DFT results

| formula | symmetry | case | functional | remark | work function [eV] |
|---|---|---|---|---|---|
| V5Ir(010) slab | Cmmm | 12.5 Å film | HSE06 | - | 4.86 |
| Ba4Mg5Y | - | (110) film, about 12 Å thick (on the ordered crystal's own axes), with Sr for the outermost Ba | HSE06 | - | 2.82 |
| Pd6Zn2B(111) slab | Fm-3m | 13.7 Å film | HSE06 | doubtful | 4.58 |
| WTiSi2(100) slab | Pmn2_1 | 7.9 Å film | r2SCAN | - | 4.34 |